* rhombohedral Ag2Ca4Ga [R-3m]: r²SCAN electric field gradient (EFG) V_zz at silver nuclei -0.51 ×10²¹ V/m², EFG asymmetry parameter η at the Ag site 0.00, electric field gradient (EFG) V_zz at gallium nuclei 1.28 ×10²¹ V/m², EFG asymmetry parameter η at the Ga site 0.00, Ga NQCC (absolute value) 5.29 MHz, highest Ga NQR frequency 2.64 MHz
* tetragonal F5Fr2Mn [P4/mmm]: r²SCAN+U electric field gradient (EFG) V_zz at francium nuclei 28.3 ×10²¹ V/m², EFG asymmetry parameter η at the Fr site 0.46, electric field gradient (EFG) V_zz at manganese nuclei -5.14 ×10²¹ V/m², EFG asymmetry parameter η at the Mn site 0.00, Mn NQCC (absolute value) 41.0 MHz, highest Mn NQR frequency 12.3 MHz
* Cs3La2AcS6 [C2/m]: r²SCAN+rVV10 electric field gradient (EFG) V_zz at lanthanum nuclei 6.03 ×10²¹ V/m², EFG asymmetry parameter η at the La site 0.01, La NQCC (absolute value) 30.1 MHz, highest La NQR frequency 6.44 MHz, electric field gradient (EFG) V_zz at actinium nuclei 18.1 ×10²¹ V/m², EFG asymmetry parameter η at the Ac site 0.02
* orthorhombic Au7LaZn5 [Imm2]: r²SCAN electric field gradient (EFG) V_zz at lanthanum nuclei -2.33 ×10²¹ V/m², EFG asymmetry parameter η at the La site 0.04, La NQCC (absolute value) 11.6 MHz, highest La NQR frequency 2.49 MHz
* tetragonal Cl2InK [P4/mmm]: r²SCAN+rVV10 electric field gradient (EFG) V_zz at potassium nuclei 0.00 ×10²¹ V/m², electric field gradient (EFG) V_zz at indium nuclei -0.37 ×10²¹ V/m², EFG asymmetry parameter η at the In site 0.00, In NQCC (absolute value) 6.88 MHz, highest In NQR frequency 1.15 MHz
* rhombohedral As2EuPa [R-3m]: r²SCAN+rVV10 electric field gradient (EFG) V_zz at europium nuclei -2.38 ×10²¹ V/m², EFG asymmetry parameter η at the Eu site 0.00, Eu NQCC (absolute value) 51.9 MHz, highest Eu NQR frequency 15.6 MHz, electric field gradient (EFG) V_zz at arsenic nuclei 0.96 ×10²¹ V/m², EFG asymmetry parameter η at the As site 0.00
* delafossite CuO2Rh: r²SCAN electric field gradient (EFG) V_zz at oxygen nuclei 0.133 ×10²¹ V/m², EFG asymmetry parameter η at the O site 0.00, O NQCC (absolute value) 0.082 MHz, highest O NQR frequency 0.025 MHz
* La2BiF11 [Ibam]: r²SCAN electric field gradient (EFG) V_zz at lanthanum nuclei 27.5 ×10²¹ V/m², EFG asymmetry parameter η at the La site 0.88, La NQCC (absolute value) 137 MHz, highest La NQR frequency 27.0 MHz, electric field gradient (EFG) V_zz at bismuth nuclei 14.0 ×10²¹ V/m², EFG asymmetry parameter η at the Bi site 0.11